Computed values

When the (101) surface of CrIr (P4/mmm) (8.6 Å film) is calculated with r²SCAN (remark: doubtful: the cells may be in different spin or electronic states, so their differences needn't come from the stated change), the γ_surf is 2.55 J m-2.
We ran GGA-PBEsol on KVSe2 (11-20) (P63/mmc) (6.9 Å film) (remark: doubtful: the cells may differ in a second way, such as a distortion that only some of them made, so their differences needn't come from the stated change) and found that its γ_surf is 0.48 J m-2.
When Y5CuGa4 (110) (P4/mmm) (9.8 Å film) is calculated with r2SCAN+SOC (remark: doubtful: it includes the strain energy of another functional's geometry), the γ_surf is 1.07 J m-2.
We ran r²SCAN on YMn2Si (11-20) (R3m) (5.8 Å film) (remark: doubtful: it includes the strain energy of another functional's geometry) and found that its γ_surf is 1.51 J m-2.
When ordered Cd0.2Hg0.2Zn0.6Te (11-20) (R3m) (4.4 Å film) is calculated with r²SCAN, the γ_surf is 0.20 J m-2.
We ran r²SCAN on RhNi2Te6 (11-20) (P-31m) (6.7 Å film) and found that its γ_surf is 0.57 J m-2.
When Sc4ZrN4 (101) (I4/m) (11.4 Å film) is calculated with r²SCAN, the γ_surf is 1.98 J m-2.
We ran HSE06 on CaC2-type barium peroxide (100) (3.8 Å film) and found that its γ_surf is 0.69 J m-2.